DFT results

Formula  System  Method  Remark  Initial-state O 1s core-level shift (CLS) from the mean O binding energy in the defect-free film [eV]  ΔEB(O 1s, initial state) with respect to the same site in the defect-free cell [eV]
amorphous InGaZnO4 of low density (4.75 g/cm³)  O atom (bonded to 2 In and 1 Ga; 3.32 Å from the defect) at an O vacancy holding two H (charge +2; as one H on metal and a hydroxyl; the missing O was bonded to 2 In, 1 Ga and 1 Zn; nearest metals Ga at 1.9 Å, In at 2.2 Å, In at 2.6 Å, Zn at 2.6 Å and Zn at 3.5 Å)  r²SCAN  not checked against measurements; a learned potential made the glass; without the cell's charged background, about 0.2 eV higher per unit of positive charge; with the core hole its sign may differ  -0.17  0.18